rhombohedral palladium dioxide [R-3m] / r2SCAN+rVV10 / average Bader volume of Pd 11.2 Å³ / average Bader volume of O 11.5 Å³
orthorhombic Eu2Ir2GeC [Immm] / DFT (r2SCAN) / average Bader volume of Eu 20.3 Å³ / average Bader volume of Ir 25.7 Å³ / average Bader volume of Ge 20.5 Å³ / average Bader volume of C 11.8 Å³
orthorhombic Y4Ni3Rh intermetallic [Pmm2] / DFT (r2SCAN) / average Bader volume of Y 16.6 Å³ / average Bader volume of Ni 23.2 Å³ / average Bader volume of Rh 27.4 Å³
hexagonal MnZn2 intermetallic [P6/mmm] / DFT (r2SCAN) / average Bader volume of Mn 13.2 Å³ / average Bader volume of Zn 14.9 Å³
tetragonal Y2ScGe2 (yttrium scandium germanide) [P4/mbm] / DFT (r2SCAN) / average Bader volume of Y 17.4 Å³ / average Bader volume of Sc 19.0 Å³ / average Bader volume of Ge 30.4 Å³
rhombohedral SrPd(SO4)2 [R-3] / DFT (r2SCAN) / average Bader volume of Sr 16.9 Å³ / average Bader volume of Pd 14.4 Å³ / average Bader volume of S 3.5 Å³ / average Bader volume of O 13.6 Å³
orthorhombic Sr2CuSn6 intermetallic [Amm2] / DFT (r2SCAN) / average Bader volume of Sr 20.3 Å³ / average Bader volume of Cu 18.3 Å³ / average Bader volume of Sn 32.7 Å³
monoclinic La6GeBi2Te3 [C2/m] / r2SCAN+rVV10 / average Bader volume of La 24.8 Å³ / average Bader volume of Ge 39.1 Å³ / average Bader volume of Bi 45.3 Å³ / average Bader volume of Te 44.1 Å³
HfPdAg [Cmcm] / DFT (r2SCAN) / average Bader volume of Hf 13.6 Å³ / average Bader volume of Pd 20.4 Å³ / average Bader volume of Ag 18.6 Å³
cubic TiWFe4 intermetallic [F-43m] / DFT (r2SCAN) / average Bader volume of Ti 9.8 Å³ / average Bader volume of W 18.5 Å³ / average Bader volume of Fe 12.3 Å³
monoclinic Ba4RhAuCl2 (barium rhodium gold chloride) [P2/m] / r2SCAN+rVV10 / average Bader volume of Ba 30.0 Å³ / average Bader volume of Rh 39.3 Å³ / average Bader volume of Au 41.7 Å³ / average Bader volume of Cl 35.7 Å³
orthorhombic La2In3 intermetallic [Fdd2] / DFT (r2SCAN) / average Bader volume of La 26.6 Å³ / average Bader volume of In 32.1 Å³
monoclinic K2TeSe4 [C2/m] / r2SCAN+rVV10 / average Bader volume of K 21.1 Å³ / average Bader volume of Te 33.9 Å³ / average Bader volume of Se 32.8 Å³
trigonal Na3Bi2Cl9 (sodium bismuth chloride) [P321] / r2SCAN+rVV10 / average Bader volume of Na 10.8 Å³ / average Bader volume of Bi 20.3 Å³ / average Bader volume of Cl 37.0 Å³
monoclinic Ag4CdGe2S7 [Cc] / DFT (r2SCAN) / average Bader volume of Ag 21.9 Å³ / average Bader volume of Cd 20.4 Å³ / average Bader volume of Ge 13.2 Å³ / average Bader volume of S 26.1 Å³
orthorhombic BaSi2O2N2 [Cmc2_1] / DFT (r2SCAN) / average Bader volume of Ba 23.1 Å³ / average Bader volume of Si 3.0 Å³ / average Bader volume of O 15.8 Å³ / average Bader volume of N 16.0 Å³
Sc2Ir2O7 [Fd-3m] / DFT (r2SCAN) / average Bader volume of Sc 8.7 Å³ / average Bader volume of Ir 12.4 Å³ / average Bader volume of O 11.1 Å³
monoclinic CoNi8Cu2 intermetallic [C2/m] / DFT (r2SCAN) / average Bader volume of Co 10.2 Å³ / average Bader volume of Ni 10.7 Å³ / average Bader volume of Cu 10.7 Å³
MnRh12Pt3 [P4/mmm] / DFT (r2SCAN) / average Bader volume of Mn 9.9 Å³ / average Bader volume of Rh 13.9 Å³ / average Bader volume of Pt 15.7 Å³
Na5MnO4 [Pmn21] / r2SCAN+U / average Bader volume of Na 8.9 Å³ / average Bader volume of Mn 11.3 Å³ / average Bader volume of O 19.4 Å³
Y3MnS6 [Cmc21] / DFT (r2SCAN) / average Bader volume of Y 14.6 Å³ / average Bader volume of Mn 13.0 Å³ / average Bader volume of S 28.7 Å³
orthorhombic ordered Sn0.875Ge0.125O2 [Immm] / DFT (r2SCAN) / average Bader volume of Sn 9.8 Å³ / average Bader volume of Ge 6.5 Å³ / average Bader volume of O 12.9 Å³
Rb2Tl3I5 [C2/m] / r2SCAN+rVV10 / average Bader volume of Rb 30.6 Å³ / average Bader volume of Tl 35.3 Å³ / average Bader volume of I 54.7 Å³
tetragonal Ta2MnPd9 intermetallic [P4/mmm] / DFT (r2SCAN) / average Bader volume of Ta 12.9 Å³ / average Bader volume of Mn 11.4 Å³ / average Bader volume of Pd 16.1 Å³